Computed values

According to CCSD(T)//ωB97X-D3(BJ), the gas-phase electron-impact dissociative ionization e + BO2 → BO⁺ + O + 2e (remark: not checked against measurements) has a thermochemical onset at 0 K of 18.44 eV.

According to transition-state theory on rev-vdW-DF2//r2SCAN+rVV10, the reaction SiH2CH3* → SiH(CH3)* + H* (decomposition of an adsorbed fragment; the group's H moves to a surface Ge atom that is three or more bonds from its site, and its Si atom bonds to a surface Ge atom that is two bonds from its site) at the two atoms of one dimer (Ge-SiH2CH3 and Ge-H) on otherwise clean Si(001)-(2×1) with all first-layer atoms being Ge (2.36 nm² supercell) (remark: r2SCAN+rVV10 missed its lab check on barriers; a state with two lone dangling bonds may have a lower, spin-polarized form; the saddle may be that of another motion) has a log10 of k in 1/s for the activated step at a temperature of 400 °C of 2.4, a log10 of k in 1/s for the activated step at a temperature of 600 °C of 4.7, a log10 of k in 1/s for the activated step at a temperature of 800 °C of 6.2 and a log10 of k in 1/s for the activated step at a temperature of 1000 °C of 7.2.